DFT results

When tetragonal Ta₂Hf₅ (I4/mmm, no. 139) is calculated with r²SCAN, the density of states N(E) averaged over approximately EF ± 0.2 eV is 1.365 states/eV per atom.